Computed values

a-InGaZnO4 obtained at a quenching rate of 270 K ps⁻¹, In atom (bonded to 6 O; 3.86 Å from the defect) at interstitial H (charge -1; as H on metal; nearest metals Zn at 1.6 Å, In at 2.1 Å, Ga at 2.3 Å, Ga at 2.9 Å and Ga at 3.0 Å) / LAK on r²SCAN geometries (remark: such values missed their lab check, which had only other elements; a learned potential made the glass; usually not the lowest form at this charge) / ¹¹⁵In nuclear quadrupole coupling constant (C_Q) -290 MHz